A (110) slab of Nb5W4 intermetallic in #139 (13.7 Å slab) was studied in r2SCAN, where its surface energy per unit area equals 2.68 J/m^2.

A neutral hydrogen interstitial (H_{i}) in ZrV4Ru5 intermetallic in #123 (40-site supercell) was studied in r2SCAN, where its density of states within about 0.4 eV of the Fermi energy equals 1.016 states/eV per atom.